Ca2BeZn3P4 (C2/m) was studied in DFT (r2SCAN), where its density equals 3.72 g/cm³, its formation energy with respect to competing phases equals 13 meV atom⁻¹ and its cohesive energy equals 3.43 eV per atom. Within DFT (r2SCAN), Pd3Au (P63/mmc) is found to have a density of 13.72 g/cm³, a formation energy with respect to competing phases of 24 meV atom⁻¹, a cohesive energy of 3.96 eV per atom and a N(EF) of 1.04 per eV per atom. Pr4Ni25 (P6/mmm) was studied in DFT (r2SCAN), where its density equals 8.27 g/cm³, its formation energy with respect to competing phases equals 119 meV atom⁻¹ and its N(EF) equals 0.83 per eV per atom. Within r2SCAN+U+rVV10, AlV2F12 (P21) is found to have a density of 3.41 g/cm³, a formation energy with respect to competing phases of 29 meV atom⁻¹ and a N(EF) of 0.59 per eV per atom. Ba5Ru2O9I2 (R-3m) was studied in r2SCAN+rVV10, where its density equals 5.49 g/cm³, its formation energy with respect to competing phases equals 30 meV atom⁻¹ and its cohesive energy equals 5.24 eV per atom. Within r2SCAN+rVV10, Cs2HgSnS4 (P2/c) is found to have a density of 4.47 g/cm³, a formation energy with respect to competing phases of 37 meV atom⁻¹ and a cohesive energy of 3.15 eV per atom. YAlH6 (R-3m) was studied in DFT (r2SCAN), where its density equals 3.00 g/cm³, its formation energy with respect to competing phases equals 36 meV atom⁻¹ and its cohesive energy equals 3.07 eV per atom. MnAs2O6 (P63/mcm) was studied in DFT (r2SCAN), where its density equals 5.23 g/cm³, its formation energy with respect to competing phases equals 23 meV atom⁻¹ and its cohesive energy equals 4.39 eV per atom. Fe2MnSi (Fm-3m) was studied in DFT (r2SCAN), where its density equals 7.51 g/cm³, its formation energy with respect to competing phases equals 85 meV atom⁻¹, its cohesive energy equals 4.49 eV per atom and its N(EF) equals 0.58 per eV per atom. Within r2SCAN+rVV10, Ga3BO6 (Pnma) is found to have a density of 5.76 g/cm³, a formation energy with respect to competing phases of 20 meV atom⁻¹ and a cohesive energy of 5.51 eV per atom. Within DFT (r2SCAN), Li4ScHf2N5 (P21/m) is found to have a density of 6.83 g/cm³, a formation energy with respect to competing phases of 2 meV atom⁻¹ and a cohesive energy of 5.41 eV per atom. NaBiTeS (P4/nmm) was studied in r2SCAN+rVV10, where its density equals 5.61 g/cm³, its formation energy with respect to competing phases equals 73 meV atom⁻¹ and its cohesive energy equals 3.01 eV per atom. Ti3N (P63/mmc) was studied in DFT (r2SCAN), where its density equals 4.81 g/cm³, its formation energy with respect to competing phases equals 70 meV atom⁻¹, its cohesive energy equals 5.73 eV per atom and its N(EF) equals 0.91 per eV per atom. Within DFT (r2SCAN), Li16Zn8Ge8O31(O2) (P1) is found to have a density of 4.12 g/cm³, a formation energy with respect to competing phases of 32 meV atom⁻¹ and a cohesive energy of 4.47 eV per atom. Within r2SCAN+rVV10, SrSn3Se4 (R-3m) is found to have a density of 5.61 g/cm³, a formation energy with respect to competing phases of 63 meV atom⁻¹ and a cohesive energy of 3.76 eV per atom. Within r2SCAN+rVV10, AgInTe2 (Pna21) is found to have a density of 5.91 g/cm³, a formation energy with respect to competing phases of 5 meV atom⁻¹ and a cohesive energy of 3.01 eV per atom. As measured, AgInTe2 (I-42d) has a cohesive energy of 2.68 eV per atom (heat of atomization). As measured, AgInTe2 (chalcopyrite, I-42d) has a density of 6.05 g/cm³ (298 K).